monoclinic cerium thorium plutonium phosphide (Ce2ThPu3P6) (#12)
functional: r²SCAN
volume per atom: 24.5 Å3/atom

Mg2IrAu (I4/mmm)
functional: r²SCAN
reflectivity at 450 nm: 55 %
reflectivity at 550 nm: 62 %
reflectivity at 633 nm: 65 %
reflectivity at 650 nm: 65 %

monoclinic BaRhSn intermetallic (#12)
functional: r²SCAN
C46: 5.7 GPa

SiPF (P3m1)
functional: r2SCAN+rVV10
bulk modulus B_0: 32 GPa

triclinic CuTaO3F (#2)
functional: r2SCAN+U
absolute value of the spin moment μ_S at the Cu site (SOC included): 0.73 μ_B

Au2GaBi (C2/m)
functional: r²SCAN
mean net atomic charge of Au from Bader analysis: -0.63 e
mean net atomic charge of Ga from Bader analysis: 0.66 e
mean net atomic charge of Bi from Bader analysis: 0.59 e

Zr4RhGe (I422)
functional: r²SCAN
ΔE_f: -0.66 eV per atom

hexagonal Ba5InGa5 intermetallic (#187)
functional: r²SCAN
Ga 4s orbital occupancy per atom: 1.2
centre of gravity of the occupied Ga 4s states with respect to the Fermi energy: -6.16 eV
Ga 4p orbital occupancy per atom: 2.5
centre of gravity of the occupied Ga 4p states with respect to the Fermi energy: -2.64 eV

tetragonal Y4InAl3 intermetallic (#123)
functional: r²SCAN
DOS(E_F): 0.33 per eV per atom

Y10C3Bi4 (I4/mmm)
functional: r2SCAN+rVV10
reflectivity at 450 nm: 36 %
reflectivity at 550 nm: 27 %
reflectivity at 633 nm: 29 %
reflectivity at 650 nm: 30 %

orthorhombic palladium platinum boride (Pd2PtB) (#44)
functional: r²SCAN
lightness (L*): 81
CIE 1976 a* coordinate: 2
b*: 6
CIELAB chroma C*: 6

orthorhombic CaNiZn2 intermetallic (#63)
functional: r²SCAN
DOS(E_F): 0.54 per eV per atom

orthorhombic scandium nickel silicide (Sc2Ni3Si2) (#55)
functional: r²SCAN
ε_2 at 3 eV excluding the intraband (Drude) term: 15
ε_2 at 5 eV excluding the intraband (Drude) term: 9.1

rhombohedral aluminum tin antimonide (AlSn4Sb5) (#160)
functional: r2SCAN with spin–orbit coupling
electronic band gap at the r2SCAN+SOC level: 0.14 eV

monoclinic sodium cerium manganese sulfide (Na3Ce2MnS6) (#12)
functional: r²SCAN
charge-current spin polarization P_j: 100 %

orthorhombic cerium europium aluminum oxide (CeEuAl3O7) (#35)
functional: r2SCAN+U
net spin moment: 0.67 μB/atom